Crystal, Symmetry, Case, Functional, Remark, Highest zone-center phonon frequency [cm-1]
Ruddlesden-Popper Sr2SnO4, I4/mmm, -1.2% biaxial strain in the (100) plane, PBEsol, without LO-TO splitting, 746